Simulation summary

We ran rev-vdW-DF2 on the reaction Ru(C2H5)Cp(CO)2* → Ru(C2H5)Cp(CO)* + CO* on Ru(10-15) precovered with 11.8 H per nm² (1.69 nm² cell) (remark: this method missed its lab check on clean surfaces' barriers; the saddle has no imaginary mode on a rigid slab) and found that its activation energy from the adsorbed reactant is 0.20 eV and its saddle-point energy with respect to the gaseous reactant is -1.85 eV.

We ran r2SCAN+rVV10//rev-vdW-DF2 on the reaction CH3CH2CHC* → CH3CHCHC* + H* on Ir(100) (remark: the same calculation in rev-vdW-DF2 missed its lab check) and found that its activation energy from the adsorbed reactant is 0.53 eV.

We ran optB88-vdW//rev-vdW-DF2 on cyclo[CCH(O)CH2CH2CCHCHCH2]* → cyclo[CCH(O)CH2CH2CCHCHCH]* + H* on Rh(100) (remark: the same calculation in rev-vdW-DF2 missed its lab check) and found that its activation energy from the adsorbed reactant is 0.58 eV.